Simulation summary

| crystal | symmetry | case | functional | remark | E_surf [J m-2] |
|---|---|---|---|---|---|
| intermetallic Ni₂CuAl₄(112̄0) slab | R3m | film thickness 4.1 Å | DFT-PBEsol | - | 1.59 |
| Mg₂La₃Pt₂AuIn(010) slab | Amm2 | film thickness 6.6 Å | AM05 | doubtful: it includes the strain energy of another functional's geometry | 1.30 |
| gold thallium sulfide AuTlS₂ | P4/mbm | (100) slab, film thickness 3.7 Å | HISS+SOC | doubtful: it includes the strain energy of another functional's geometry | 0.17 |
| barium zinc oxide BaZnO₂ | Pna2₁ | (100) slab, film thickness 6.3 Å | DFT (LDA) | doubtful: it includes the strain energy of another functional's geometry | 0.63 |
| LaAuZn2In | I-4m2 | (100) surface, 8.7 Å film | DFT-HSE06 | doubtful: it includes the strain energy of another functional's geometry | 0.91 |
| Fr₅HF₄(100) slab | I4/m | film thickness 9.7 Å | DFT-HSE06 | - | 0.14 |
| BaGa2Ge2 | I4/mmm | (100) surface, 17.8 Å film | DFT-HSE06 | doubtful: it includes the strain energy of another functional's geometry | 0.49 |
| intermetallic Pd₂ZnIn₂(100) slab | P4/mbm | film thickness 6.9 Å | DFT-r2SCAN | - | 1.34 |
| Sc2Co2Zn | Immm | (100) surface, 11.8 Å film | DFT-r2SCAN | - | 1.80 |
| CoPtCuAl5 | P4mm | (110) surface, 4.0 Å film | DFT-HSE06 | doubtful: it includes the strain energy of another functional's geometry | 1.38 |
| BaMgAsH(112̄0) slab | P3m1 | film thickness 6.8 Å | DFT-HSE06 | - | 0.74 |
| zinc titanium oxide ZnTiO₃ | Cmc2₁ | (110) slab, film thickness 11.8 Å | DFT (LDA) | doubtful: it includes the strain energy of another functional's geometry | 1.29 |